Simulation summary

Pd₂AgGa₈ (#12) / DFT (r2SCAN) / colour CIELAB (L*): 89 / colour CIELAB (a*): -1 / colour CIELAB (b*): 0.00 / colour CIELAB (C*): 1
TiAuZn₂ (#216) / DFT (r2SCAN) / colour CIELAB (L*): 72 / colour CIELAB (a*): 3 / colour CIELAB (b*): 7 / colour CIELAB (C*): 8
Zr₃RuB₇ (#63) / DFT (r2SCAN) / colour CIELAB (L*): 75 / colour CIELAB (a*): 1 / colour CIELAB (b*): 2 / colour CIELAB (C*): 2
Sr₂FeGa₃ (#194) / DFT (r2SCAN) / colour CIELAB (L*): 78 / colour CIELAB (a*): 2 / colour CIELAB (b*): 9 / colour CIELAB (C*): 9
CuAg₇ (#166) / DFT (r2SCAN) / colour CIELAB (L*): 96 / colour CIELAB (a*): -1 / colour CIELAB (b*): 9 / colour CIELAB (C*): 9
La2MgNi2 (Immm) / DFT (r2SCAN) / colour CIELAB (L*): 80 / colour CIELAB (a*): 1 / colour CIELAB (b*): -3 / colour CIELAB (C*): 3
Mn2VAl (P4/mmm) / DFT (r2SCAN) / colour CIELAB (L*): 76 / colour CIELAB (a*): 1 / colour CIELAB (b*): -2 / colour CIELAB (C*): 2
Na₂HfSnSe₄ (#10) / r²SCAN+rVV10 / colour CIELAB (L*): 67 / colour CIELAB (a*): -2 / colour CIELAB (b*): 15 / colour CIELAB (C*): 15
YbCu₂Ge₂ (#139) / DFT (r2SCAN) / colour CIELAB (L*): 72 / colour CIELAB (a*): -1 / colour CIELAB (b*): 4 / colour CIELAB (C*): 4
La₂NiAu₃Sn₄ (#115) / DFT (r2SCAN) / colour CIELAB (L*): 78 / colour CIELAB (a*): 1 / colour CIELAB (b*): 4 / colour CIELAB (C*): 4
LiAu₂ (#63) / DFT (r2SCAN) / colour CIELAB (L*): 87 / colour CIELAB (a*): -4 / colour CIELAB (b*): 13 / colour CIELAB (C*): 14
Ba2Pd6AgSb (C2/m) / DFT (r2SCAN) / colour CIELAB (L*): 78 / colour CIELAB (a*): -2 / colour CIELAB (b*): 1 / colour CIELAB (C*): 2
Ba₂RhAu₃Sn₄ (#115) / DFT (r2SCAN) / colour CIELAB (L*): 77 / colour CIELAB (a*): 1 / colour CIELAB (b*): 5 / colour CIELAB (C*): 6
LaPt₃Ge (#99) / DFT (r2SCAN) / colour CIELAB (L*): 78 / colour CIELAB (a*): 3 / colour CIELAB (b*): 3 / colour CIELAB (C*): 4
MoRh₂Pt₄ (#12) / DFT (r2SCAN) / colour CIELAB (L*): 89 / colour CIELAB (a*): 0.00 / colour CIELAB (b*): 1 / colour CIELAB (C*): 1
LaZrSn (#139) / DFT (r2SCAN) / colour CIELAB (L*): 72 / colour CIELAB (a*): 3 / colour CIELAB (b*): 2 / colour CIELAB (C*): 4